Calculated properties

Task: estimate the r2SCAN+rVV10 result for (V, N)-codoped Pbcn Hf$_{0.5}$Zr$_{0.5}$O$_{2}$ with 6.25% of the cations replaced by V and 3.12% of the anions by N (stress-free, one quasi-random Hf15Zr15V2O62N2 cell).
Answer: effective coordination number of O 2.9, mean bond length around O 2.075 Å, effective coordination number of N 1.0 and mean bond length around N 1.664 Å

Q: What does r2SCAN+rVV10 give for polar o-ZrO$_{2}$ co-doped on the cation sublattice with Lu (12.5%) and Ta (12.5%) (stress-free, one quasi-random Zr24Lu4Ta4O64 cell)?
A: The effective coordination number of O is 3.3 and the mean bond length around O is 2.134 Å.

Q: What does r2SCAN+rVV10 give for Hf$_{0.5}$Zr$_{0.5}$O$_{2}$:La (12.5 cat%) in the monoclinic P21/c phase with compensating V_O on 3.12% of sites (stress-free, one quasi-random Hf14Zr14La4O62 cell)?
A: The effective coordination number of O is 3.3 and the mean bond length around O is 2.144 Å.

Task: estimate the r2SCAN+rVV10 result for monoclinic (P21/c) Hf0.5Zr0.5O2 with Ti on 9.38% of the cation sites (stress-free, one quasi-random Zr15Hf14Ti3O64 cell).
Answer: effective coordination number of O 3.4 and mean bond length around O 2.119 Å

Q: What does r2SCAN+rVV10 give for (Al, V)-codoped t-HfO$_{2}$ (P42/nmc) with dopants on 3.12% and 3.12% of cation sites, respectively (stress-free, one quasi-random Hf30AlVO64 cell) (remark: the tetragonal cell is distorted, and is tetragonal only on average)?
A: The effective coordination number of O is 3.1 and the mean bond length around O is 2.092 Å.

Q: What does r2SCAN+rVV10 give for (Ga, F)-codoped Pbcn Hf$_{0.5}$Zr$_{0.5}$O$_{2}$ with 3.12% of the cations replaced by Ga and 1.56% of the anions by F (stress-free, one quasi-random Zr16Hf15GaO63F cell)?
A: The effective coordination number of O is 2.9, the mean bond length around O is 2.082 Å, the effective coordination number of F is 2.9 and the mean bond length around F is 2.231 Å.

Task: estimate the r2SCAN+rVV10 result for Al-Ta co-doped m-HfO$_{2}$ (P21/c), 12.5 cat% Al and 12.5 cat% Ta (stress-free, one quasi-random Hf24Al4Ta4O64 cell).
Answer: effective coordination number of O 3.2 and mean bond length around O 2.081 Å

Task: estimate the r2SCAN+rVV10 result for polar orthorhombic (Pca21) Hf0.5Zr0.5O2 with Ca on 3.12% of the cation sites and compensating vacancies on 1.56% of the O sites (clamped to the polar phase's (001) plane at +2% biaxial strain, in its own lowest orientation, one quasi-random Zr16Hf15CaO63 cell).
Answer: effective coordination number of O 3.3 and mean bond length around O 2.145 Å